First-principles data

According to DFT-r2SCAN, a (210) slab of AlN4Ti3 (Pm-3m) (outermost layer half a plane of Ti2N2, subsurface AlTiN2) has a mean surface energy γ of 2.14 J m⁻² and a mean tensile surface stress averaged over in-plane directions of 2.2 N/m.
According to DFT-r2SCAN, the (001) surface of V7Sn (I4/mmm) (ending in VSn over 2 V and, on the other side, ending in 2 V over 2 V and 2 V) has a mean surface energy γ of 1.71 J m⁻² and a mean tensile surface stress averaged over in-plane directions of 2.0 N/m.
According to DFT-r2SCAN, a (0001) slab of ordered Y2Mg0.5Zn0.5Ag (R-3m) (outermost layer Y, subsurface Zn and, on the other side, outermost layer Ag, subsurface Y) has a mean surface energy γ of 1.12 J m⁻² and a mean tensile surface stress averaged over in-plane directions of 0.5 N/m.
According to DFT-r2SCAN, a (0001) slab of AgSb3Zr5 (P6_3/mcm) (outermost layer Zr3Sb3, subsurface Zr2Ag and, on the other side, outermost layer Zr2Ag, subsurface Zr3Sb3) has a mean surface energy γ of 1.43 J m⁻² and a mean tensile surface stress averaged over in-plane directions of 1.8 N/m.
At the DFT-r2SCAN level, a (001) slab of Sb3Zr5 (Pnma) (outermost layer half a plane of Sb, subsurface Zr and, on the other side, outermost layer half a plane of Sb, subsurface Sb) shows a mean surface energy γ of 1.50 J m⁻² and a mean tensile surface stress averaged over in-plane directions of 1.2 N/m.
According to r2SCAN+rVV10, the (103) surface of BaZnBi2 (I4/mmm) (ending in Bi over Ba and, on the other side, ending in Ba over Zn) has a mean surface energy γ of 0.57 J m⁻² and a mean tensile surface stress averaged over in-plane directions of 0.4 N/m.
At the DFT-r2SCAN level, the (0001) surface of ScAuAl4Ge2 (R-3m) (ending in Al over Au and, on the other side, ending in Al over Ge) shows a mean surface energy γ of 1.05 J m⁻² and a mean tensile surface stress averaged over in-plane directions of 0.8 N/m.
At the DFT-r2SCAN level, a (110) slab of CoFe7 (Im-3m) (outermost layer 4 Fe, subsurface Fe3Co and, on the other side, outermost layer Fe3Co, subsurface 4 Fe) shows a mean surface energy γ of 2.56 J m⁻² and a mean tensile surface stress averaged over in-plane directions of 2.3 N/m.